Q: What does r2SCAN+rVV10 give for an O atom (in C2H6O3P; bonded to P; accepting 2 H bonds from O) of the adsorbed product of the step O-H* + PO(OMe)3 → O-PO(OMe)2* + MeOH on α-cristobalite SiO2(101) with 4.9 single silanols per nm² (coverage 0.61 per nm²) (remark: the product may have lower forms)?
A: The bond length O-P is 1.48 Å, the shortest hydrogen-bond length from H to its acceptor (accepted from O) is 1.69 Å and the height above the adsorbate-free surface's top heavy atom is 0.9 Å.

Task: estimate the r2SCAN+rVV10 result for an O atom (bonded to P, and to Zr of the surface) of intact adsorbed BuPO3H2 on hydroxylated m-ZrO2(-111) slab with 4.5 bridge-bonded OH per nm² of surface (coverage 0.75 per nm²) (remark: at best metastable, as a reacted form is lower).
Answer: bond length O-P 1.50 Å, bond length O-Zr (to the surface) 2.18 Å and height above the adsorbate-free surface's top heavy atom 0.7 Å